Simulation summary

crystal, space group, method, result
Fe2VO5F, Pmn21, r2SCAN+U, crystal density 4.65 g/cm^3
Ba3Fe2O5Br2, I213, r2SCAN+U+rVV10, crystal density 4.98 g/cm^3
hexagonal IrLa2Si3, P6/mmm, r²SCAN, crystal density 7.06 g/cm^3; energy relative to competing phases -48 meV/atom; E_coh 5.82 eV atom⁻¹; N(E_F) 0.33 per eV per atom
rhombohedral CuNi3, R-3m, r²SCAN, crystal density 9.27 g/cm^3; E_coh 4.40 eV atom⁻¹; N(E_F) 0.855 per eV per atom